First-principles data

At the r2SCAN+rVV10 level, TiSn2SSe5 [P3m1] shows a computed energy band gap of 0.2 eV.
At the r²SCAN level, Rb2Cu2TeSe [Amm2] (remark: doubtful) shows a hole conductivity effective mass (directional harmonic mean) of 0.564 m_e.
According to r2SCAN+D3(BJ), La2LuAlO6 [R-3] has a computed energy band gap of 4.7 eV.
According to PET-OMat-S (machine-learned potential), LiNi2P2 [I4/mmm] (under biaxial strain of +1.5% in the (001) plane) has a lowest q = 0 optical phonon frequency ν_opt (minus sign if imaginary) of 138.1 cm⁻¹.